{"compound": "Co2AuTe4", "space_group": "I41/amd", "system": "neutral tellurium-on-gold antisite defect, 28-atom supercell, referenced to the pure elements", "method": "DFT (PBEsol)", "defect formation energy [eV]": 1.77}
{"compound": "Sc3NiGa3Si2", "space_group": "P31m", "system": "Ga(Si)×, supercell size: 27 atoms, reference: pure elements", "method": "r2SCAN+SOC", "remark": "doubtful: it includes the strain energy of another functional's geometry", "defect formation energy [eV]": -0.05}
{"compound": "Ca2RhPt3Sn4", "space_group": "P-4m2", "system": "Rh(Pt)× (4-fold site), supercell size: 30 atoms, reference: pure elements", "method": "rev-vdW-DF2", "remark": "doubtful: it includes the strain energy of another functional's geometry", "defect formation energy [eV]": 0.06}
{"compound": "Pb2AuI7", "space_group": "P-1", "system": "v(I)× (site 4 of 4), supercell size: 30 atoms, reference: pure elements", "method": "SOGGA", "remark": "doubtful: it includes the strain energy of another functional's geometry", "defect formation energy [eV]": 1.28}